Simulation summary

m-hafnium(IV) oxide, Zr_Hf-Ta_Hf associate, charge -1, spin 1, about C1 symmetry, nucleus: Hf with 7 O at 2.04 to 2.26 Å, 3.4 Å from the atom with the most spin by DFT-HSE06 => net spin on the atom (in its Voronoi cell) 0.016 electrons, net d spin on the atom (in its PAW sphere) 0.015 electrons